Ta₂N (ditantalum nitride) in P-31m, La diffusion by exchange with a vacancy, on Ta's site, paired with a vacancy of Ta
functional: r2SCAN meta-GGA
Bader charge of La in the lowest-energy configuration: 1.05 e
magnetic moment of La in the lowest-energy state: 0 μ_B
relaxation volume in the lowest-energy state: 2.0 Å³
minimum La-N distance in the ground state: 2.67 angstrom
minimum La-Ta distance in the ground state: 2.79 angstrom

amorphous TaB₂ with one added La atom, relaxed from the largest voids, mean over sites
functional: r2SCAN meta-GGA
remark: a learned potential made the glass
net atomic charge of La from Bader analysis, saddle point of the easiest hop: 1.04 e
Bader volume of La at the saddle point of the lowest-barrier hop: 18.6 Å³
La magnetic moment at the saddle point of the easiest hop: 0 μ_B
distance from La to its nearest atom at the easiest hop's saddle: 2.53 angstrom

amorphous Nb₂O₅ with one added La atom, charge +3, mean over cells' lowest sites
functional: r2SCAN meta-GGA
remark: a learned potential made the glass
Bader effective charge of La, positive for electron loss: 2.27 e
total magnetic moment: 0.0 μ_B